Li₂O₁₃Ti₆ (No. 12) by DFT-r2SCAN => theoretical density 3.25 g/cm3, energy above the lowest-energy combination of other phases 27 meV per atom, cohesive energy per atom 6.41 eV atom⁻¹
AgCdGaTe₃ (No. 20) by r²SCAN+rVV10 => bulk modulus B_0 46 GPa
As₂Cu₅O₁₀ (No. 2) by DFT-HSE06 => net magnetic moment μ 0.00 μ_B/atom
Y2Cu7 (R-3m), (11-20) surface by DFT-r2SCAN => work function 3.90 eV
Ag3SbS4 (Pmn21), neutral S vacancy, S-rich by DFT-r2SCAN => formation enthalpy 0.57 eV
CaZrSi2O7 (C2) by DFT-r2SCAN => net magnetic moment μ 0.00 μ_B/atom
F₄MgPb (No. 36) by G0W0 from r²SCAN => one-shot GW band gap 8.14 eV
stannite Cu2ZnGeS4 (I-42m) by DD-r²SCANH with spin-orbit coupling => calculated band-gap energy 1.60 eV; vs experiment: band gap = 2.25 eV (stannite, 300 K, direct)
Al₂P₄Sr₃ (No. 15) by r²SCAN+rVV10 => shear modulus μ 34 GPa, Young's modulus E 86 GPa
Gd₇Mo₁₂O₄₈Sc (No. 8) by DFT-r2SCAN => theoretical density 4.39 g/cm3, energy above the lowest-energy combination of other phases 18 meV per atom, cohesive energy per atom 6.15 eV atom⁻¹
As₈Ca₃CrO₃₂Zr₄ (No. 121), element: Cr by harmonic phonons (r²SCAN, with PBEsol+U's Born charges) => one-dimensional root-mean-square displacement of chromium at 0 K from r2SCAN 0.0509 angstrom, one-dimensional root-mean-square displacement of chromium at 298 K from r2SCAN 0.114 angstrom
HfLu₁₁O₂₈Sb₃Si (No. 12), (301̄) facet by DFT-r2SCAN => IP 6.01 eV
LiO₈U₃ (No. 38) by DFT-HSE06 => net magnetic moment μ 0.00 μ_B/atom
Pd₂Te (No. 62) by DFT-r2SCAN (remark: with spin-orbit coupling) => energy above the lowest-energy combination of other phases 33 meV per atom
Cs₂Li₂O₄Ti (No. 2) by DFT-r2SCAN => bulk modulus B_0 40 GPa
CuGe₄Ho₂O₁₂ (No. 2) by HSE06 with spin-orbit coupling where it matters, averaged at 300 K, over all directions (remark: without spin-orbit coupling) => ⟨m_h*⟩ (HSE06) 2.35 m_0